First-principles data

With HSE06, we obtain for AgTeCl5F (I4mm) (remark: doubtful: it includes the strain energy of another functional's geometry) a mixing enthalpy with respect to Fm-3m AgTeF<sub>6</sub> and Fm-3m AgTeCl<sub>6</sub> of 1.638 meV atom⁻¹.
Calculations on AgTeCl<sub>3</sub>F<sub>3</sub> (Fmm2, No. 42) with HSE06 (remark: doubtful: it includes the strain energy of another functional's geometry) yield a mixing enthalpy with respect to Fm-3m AgTeF<sub>6</sub> and Fm-3m AgTeCl<sub>6</sub> of -6.532 meV atom⁻¹.